Calculations on YSc2In2N5 [Cm, monoclinic] ((001) plane strained biaxially by +1.5%) with r2SCAN yield a maximum distance from Sc to its first-shell neighbors of 2.378 Å and an out-of-plane strain ε⊥ for the (001) orientation of -1.077 %.
With PET-MAD-S 1.6+D3(BJ) (machine-learned potential), we obtain for ScGaAl2N4 [P-42m, tetragonal] ((001) plane strained biaxially by +0.5%) an E_strained − E_unstrained of 0.398 meV atom⁻¹ and a mean in-plane stress σ∥ (positive = tensile) of 1.097 GPa.